Computed values

bare ($\bar{1}$11) surface of monoclinic ZrO$_{2}$, reaction Zr(NMe2)4 → Zr(NMe2)3* + NMe2* (dissociative adsorption), 1.33 nm² supercell
functional: HSE06-D3(BJ)//r2SCAN+rVV10
calculated pre-reaction bandgap of the thin slab with surface states included: 5.25 eV
pre-reaction HOMO level of the slab relative to E$_{vac}$: -7.57 eV
energy of the slab's lowest unoccupied state relative to the vacuum level before reaction: -2.32 eV

β-Si3N4(0001) with 6.0 NH2 and 6.0 NH per nm², reaction N-W(NtBu)2(NMe2)* + N2H4 → N-W(NtBu)2(NHNH2)* + HNMe2 (co-reactant's ligand exchange; following N-H* + W(NtBu)2(NMe2)2 → N-W(NtBu)2(NMe2)* + HNMe2; the grafted W is bonded to one NH of the surface), 1.50 nm² cell
functional: HSE06-D3(BJ)//r2SCAN+rVV10
calculated pre-reaction bandgap of the thin slab with surface states included: 4.07 eV
pre-reaction HOMO level of the slab relative to E$_{vac}$: -4.93 eV
energy of the slab's lowest unoccupied state relative to the vacuum level before reaction: -0.86 eV
calculated gap between the highest occupied and lowest unoccupied levels of the reacted thin slab (surface states included, any gaseous product removed): 4.02 eV
top of the slab's occupied states referenced to vacuum after the step once any gaseous product has left: -4.92 eV
lowest unoccupied orbital energy of the slab on the vacuum scale after the step, once any gaseous product has left: -0.91 eV

(100) surface of Si$_{0.5}$Ge$_{0.5}$ in the 2×1 reconstruction with one Cl at each end of every dimer, etch step (*Si)2GeCl2 → the surface without it + GeCl2(g) (GeCl2 leaving; once the site has reacted with 1 HCl), at the Ge that starts bonded to Cl at 2.17, Cl at 2.19, Si at 2.41 and Si at 2.43 Å, whose 2.43 Å bond breaks, whose 2.41 Å bond breaks, 1.22 nm² cell
functional: HSE06-D3(BJ)//r2SCAN+rVV10
remark: includes the strain of a crowded layer; its k-points omit Γ, so the gap may be too wide; one random arrangement of the alloy
calculated pre-reaction bandgap of the thin slab with surface states: 1.89 eV
E$_{HOMO}$ (slab, before reaction, vs. vacuum): -6.60 eV
slab LUMO energy vs. vacuum before the reaction step: -4.71 eV
calculated post-step slab gap (thin slab, incl. surface states, free of gaseous products): 0.98 eV
position of the slab's highest occupied electronic level after the step and loss of any gaseous product (vacuum level set to zero): -6.52 eV
bottom of the slab's unoccupied states relative to vacuum at the end of the step, with any evolved gas removed: -5.54 eV

MgO(111) with a hydroxylated surface of 13.1 bridging OH/nm², etch step *Mg + *OH + HF(g) + HF(g) → *Mg-F + HF(g) + H2O(g) (HF turning OH into H2O, with a second HF as the proton's relay), 0.91 nm² surface cell
functional: HSE06-D3(BJ)//r2SCAN+rVV10
calculated pre-reaction bandgap of the thin slab with surface states: 3.84 eV
E$_{HOMO}$ (slab, before reaction, vs. vacuum): -4.51 eV
slab LUMO energy vs. vacuum before the reaction step: -0.67 eV

clean AlN(10-10), reaction C3H8(g) → CH(CH3)2* + H* (dissociative adsorption; CH(CH3)2 goes to the Al atom and H to the N atom) at two top atoms that face each other across a trough (bare Al and bare N), 1.23 nm² cell
functional: HSE06-D3(BJ)//r2SCAN+rVV10
remark: its k-points omit Γ, so the gap may be too wide
calculated pre-reaction bandgap of the thin slab with surface states included: 4.17 eV
pre-reaction HOMO level of the slab relative to E$_{vac}$: -6.33 eV
energy of the slab's lowest unoccupied state relative to the vacuum level before reaction: -2.16 eV
calculated band gap of the thin slab at the transition state (surface states included): 3.74 eV
calculated thin-slab band gap including surface states with the products adsorbed: 3.36 eV

(0001)-oriented SiO$_{2}$ in the α-quartz phase with an uncovered, siloxane-bridged surface, reaction NH3 → NH2* + H* (dissociative adsorption), 1.44 nm² supercell
functional: HSE06-D3(BJ)//r2SCAN+rVV10
remark: one edge is a state of the slab's back
calculated pre-reaction bandgap of the thin slab with surface states included: 7.71 eV
pre-reaction HOMO level of the slab relative to E$_{vac}$: -9.71 eV
energy of the slab's lowest unoccupied state relative to the vacuum level before reaction: -2.00 eV

hydroxylated (1$\bar{1}$02) surface of α-Al$_{2}$O$_{3}$, with terminal and bridging OH at 4.1 and 4.1 nm⁻² respectively, etch step *Al + *OH + HCl(g) + H2O(g) → *Al-Cl + H2O(g) + H2O(g) (HCl turning OH into H2O, with H2O as the proton's relay), 1.22 nm² surface cell
functional: HSE06-D3(BJ)//r2SCAN+rVV10
remark: the path is probably at a poor site
calculated post-step slab gap (thin slab, incl. surface states, free of gaseous products): 5.85 eV
position of the slab's highest occupied electronic level after the step and loss of any gaseous product (vacuum level set to zero): -7.55 eV
bottom of the slab's unoccupied states relative to vacuum at the end of the step, with any evolved gas removed: -1.70 eV

Ge(100)-(2×1), with one H on each dimer atom, etch step (*Ge)2(*GeH)GeBr + Br2(g) → (*Ge)2GeBr2 + *GeHBr (Br2 breaking the Ge-Ge dimer bond), 1.28 nm² cell
functional: HSE06-D3(BJ)//r2SCAN+rVV10
remark: its k-points omit Γ, so the gap may be too wide
calculated pre-reaction bandgap of the thin slab with surface states: 1.75 eV
E$_{HOMO}$ (slab, before reaction, vs. vacuum): -5.41 eV
slab LUMO energy vs. vacuum before the reaction step: -3.66 eV
calculated post-step slab gap (thin slab, incl. surface states, free of gaseous products): 1.84 eV
position of the slab's highest occupied electronic level after the step and loss of any gaseous product (vacuum level set to zero): -5.63 eV
bottom of the slab's unoccupied states relative to vacuum at the end of the step, with any evolved gas removed: -3.79 eV

Si(100)-2×1 with the dangling bond of every dimer atom saturated by one Br, etch step (*Si)2(*SiBr)SiBr + NH3(g) → (*Si)2(*SiBr)Si(NH2) + HBr(g) (NH3 replacing Br), 1.18 nm² surface cell
functional: HSE06-D3(BJ)//r2SCAN+rVV10
remark: its k-points omit Γ, so the gap may be too wide
calculated pre-reaction bandgap of the thin slab with surface states: 1.93 eV
E$_{HOMO}$ (slab, before reaction, vs. vacuum): -6.26 eV
slab LUMO energy vs. vacuum before the reaction step: -4.33 eV
calculated post-step slab gap (thin slab, incl. surface states, free of gaseous products): 1.95 eV
position of the slab's highest occupied electronic level after the step and loss of any gaseous product (vacuum level set to zero): -6.10 eV
bottom of the slab's unoccupied states relative to vacuum at the end of the step, with any evolved gas removed: -4.15 eV

bare hexagonal La2O3(0001), etch step *LaBr + *O + HBr(g) → *LaBr-Br + *O-H (HBr splitting its H-Br bond; once the site has reacted with 1 HBr), 1.20 nm² cell
functional: HSE06-D3(BJ)//r2SCAN+rVV10
calculated pre-reaction bandgap of the thin slab with surface states: 5.22 eV
E$_{HOMO}$ (slab, before reaction, vs. vacuum): -6.82 eV
slab LUMO energy vs. vacuum before the reaction step: -1.60 eV

amorphous Si2N2O with 1.7 NH2, 3.4 OH and 3.4 NH per nm², etch step (*O)2Si(OH)2 + H2O(g) → (*O)Si(OH)3 + *OH (H2O breaking the Si-O back bond; once the site has reacted with 1 H2O), at the Si that starts bonded to O at 1.60, O at 1.63, O at 1.63 and O at 1.63 Å, whose 1.60 Å bond breaks, 1.18 nm² cell
functional: HSE06-D3(BJ)//r2SCAN+rVV10
remark: its edge-sharing tetrahedra may be unusually reactive; one patch of a glass that a learned potential made; one site of one small amorphous model; the surface is metastable, as it has a lower form
calculated band gap of the thin slab with adsorbed products, including surface states: 5.27 eV

hydroxylated bixbyite Y2O3(111), with 3.1 bridging OH per nm², reaction O-H* + O-Y(MeCp)2* → (O)2Y(MeCp)* + MeCpH (later ligand exchange; following O-H* + Y(MeCp)3 → O-Y(MeCp)2* + MeCpH; the grafted Y is bonded to one O and one OH of the surface), 1.94 nm² cell
functional: r2SCAN+rVV10
remark: the initial surface has a lower form
calculated pre-reaction bandgap of the thin slab with surface states included: 3.27 eV

otherwise H-terminated diamond(111), reaction Br* + H* → HBr(g) (recombinative desorption) at two neighbouring top atoms (C-Br and C-H), 0.88 nm² supercell
functional: HSE06-D3(BJ)//r2SCAN+rVV10
remark: a structure isn't fully relaxed; its k-points omit Γ, so the gap may be too wide
calculated gap between the highest occupied and lowest unoccupied levels of the reacted thin slab (surface states included, any gaseous product removed): 2.77 eV
top of the slab's occupied states referenced to vacuum after the step once any gaseous product has left: -4.34 eV
lowest unoccupied orbital energy of the slab on the vacuum scale after the step, once any gaseous product has left: -1.57 eV

a-InGaZnO$_{4}$ at a surface coverage of 6.9 OH/nm², reaction OH* + MeOH → OMe* + H2O (surface group's replacement), 1.16 nm² supercell
functional: r2SCAN+rVV10
remark: one patch of a glass that a learned potential made
calculated pre-reaction bandgap of the thin slab with surface states included: 1.87 eV
calculated band gap of the thin slab at the transition state (surface states included): 1.86 eV
calculated gap between the highest occupied and lowest unoccupied levels of the reacted thin slab (surface states included, any gaseous product removed): 1.90 eV

bare In0.5Ga0.5As(110), etch step *Ga + *AsH2 + HBr(g) → *Ga-Br + AsH3(g) (HBr turning AsH2 into AsH3, with its Br going to Ga; once the site has reacted with 2 HBr), 1.46 nm² cell
functional: HSE06-D3(BJ)//r2SCAN+rVV10
remark: its k-points omit Γ, so the gap may be too wide; the alloy is an ordered stand-in
calculated pre-reaction bandgap of the thin slab with surface states: 1.97 eV
E$_{HOMO}$ (slab, before reaction, vs. vacuum): -6.02 eV
slab LUMO energy vs. vacuum before the reaction step: -4.05 eV
calculated thin-slab band gap including surface states at the transition state: 1.91 eV
calculated post-step slab gap (thin slab, incl. surface states, free of gaseous products): 1.94 eV
position of the slab's highest occupied electronic level after the step and loss of any gaseous product (vacuum level set to zero): -6.26 eV

hydroxylated wurtzite ZnO(0001) (5.6 nm⁻² bridging OH), etch step *Zn + *OH + HF(g) + NH3(g) → *Zn-F + H2O(g) + NH3(g) (HF turning OH into H2O, with NH3 as the proton's relay), 1.08 nm² surface cell
functional: HSE06-D3(BJ)//r2SCAN+rVV10
remark: the polar slab has an unscreened field
calculated pre-reaction bandgap of the thin slab with surface states: 2.83 eV
E$_{HOMO}$ (slab, before reaction, vs. vacuum): -5.01 eV
slab LUMO energy vs. vacuum before the reaction step: -2.18 eV
calculated post-step slab gap (thin slab, incl. surface states, free of gaseous products): 2.86 eV
position of the slab's highest occupied electronic level after the step and loss of any gaseous product (vacuum level set to zero): -6.35 eV
bottom of the slab's unoccupied states relative to vacuum at the end of the step, with any evolved gas removed: -3.49 eV